{"compound": "MgZnPbTiO6", "space_group": "R3", "method": "PBEsol+SOC", "conduction-band effective mass [m_0]": 0.44}
{"compound": "rhombohedral BaPb2P2O8", "space_group": "R3m, #160", "method": "LAK", "conduction-band effective mass [m_0]": 0.92}
{"compound": "SnPtS4", "space_group": "P3m1", "system": "-3% biaxial strain in the (0001) plane, other dimensions held", "method": "DFT-LDA", "conduction-band effective mass [m_0]": 0.52}
{"compound": "tetragonal perovskite strontium stannate", "system": "uniaxial strain ∥ [110]: -1.2%", "method": "r2SCAN meta-GGA", "conduction-band effective mass [m_0]": 0.30}